Calculations on a suspended 1.05 nm diameter [010]-oriented nanowire of Ni₂Si in #62 (30 atoms per unit cell, composition Ni₂₀Si₁₀) with r²SCAN (remark: magnetic here, unlike the bulk, perhaps spuriously) yield an average relaxation-induced bond strain with respect to the ideal as-cut geometry of -1.4 % and a maximum internuclear distance across the wire of 9.9 Å.